First-principles data

Q: What does rev-vdW-DF2 give for a stack of MoS2, MoS2 and WS2 (bottom to top) in AbA CaC BcB stacking (stacking sequence read from the bottom up, capital letters denote anions, lattice-matched by strain) (remark: not checked against measurements; this method probably binds layers somewhat too strongly)?
A: The interlayer binding energy (per interface) is 22.63 meV/Å².

Task: estimate the rev-vdW-DF2 result for a MoSe$_2$/WSe$_2$/MoSe$_2$ trilayer with AbA BcB CbC stacking (bottom to top) (stacking sequence read from the bottom up, capital letters denote anions, lattice-matched by strain) (remark: not checked against measurements; sensitive to the choice of valence shells).
Answer: interlayer binding energy (per interface) 22.67 meV/Å²